r²SCAN run on Al7BN8 (space group Cm), interstitial Ar, an ordered alloy (remark: the spin is unsure; a lower state may be missing; the guest may have taken a host atom's site) finished: unpaired electrons (charge +3) = 1, unpaired electrons (charge +2) = 0.0, local moment on the Ar atom (charge +3, in its PAW sphere) = 0.01 μB
r²SCAN run on ordered In0.25Al0.75P (space group P-43m, no. 215), Sn_P, atomically ordered alloy (remark: the spin is unsure) finished: unpaired electrons (charge 0) = 1, unpaired electrons (charge -1) = 0.0, local moment on the Sn atom (charge 0, in its PAW sphere) = 0.22 μB
r²SCAN run on B-niobium pentoxide (space group C2/c, no. 15), substitutional vanadium impurity at the Nb site finished: unpaired electrons (charge 0) = 0.0, unpaired electrons (charge -1) = 1, unpaired electrons (charge -2) = 2, unpaired electrons (charge -3) = 3, local moment on the V atom (charge -1, in its PAW sphere) = 0.95 μB, local moment on the V atom (charge -2, in its PAW sphere) = 1.62 μB
r2SCAN+rVV10 run on rock-salt PbSe (space group Fm-3m), interstitial Mn (remark: a lower state may be missing) finished: unpaired electrons (charge +2) = 5, local moment on the Mn atom (charge +2, in its PAW sphere) = 4.20 μB
r²SCAN run on carbon (C) (space group Fd-3m, no. 227), Zn_i (remark: the spin is unsure; a lower state may be missing) finished: unpaired electrons (charge +2) = 0.0, unpaired electrons (charge 0) = 0.0, unpaired electrons (charge -1) = 1, unpaired electrons (charge -2) = 0.0, local moment on the Zn atom (charge -1, in its PAW sphere) = 0.02 μB
r²SCAN run on bixbyite lanthanum oxide, K_i (remark: a lower state may be missing) finished: unpaired electrons (charge +1) = 0.0, unpaired electrons (charge 0) = 1
r²SCAN run on rutile GeO2 (space group P42/mnm), Sc on Ge's site finished: unpaired electrons (charge 0) = 1, unpaired electrons (charge -1) = 0.0